Calculated properties

PBE gives Co3Rh (Pmm2) (uniaxial ε_[001] = +3%, ε⊥ = 0) (remark: doubtful) an energy relative to the unstrained structure of 10.64 meV per atom.

RPBE gives GeSiTa (P2) (under an applied pressure of 8 GPa) a density of states within about 0.4 eV of the Fermi energy of 0.330 states/eV per atom.

PBEsol predicts that MoNbSi6W (Fmm2) has a ΔEf of -0.5 eV atom⁻¹.

HSE06@PBE gives CaC2-type BaC2 a computed band gap of 2.8 eV.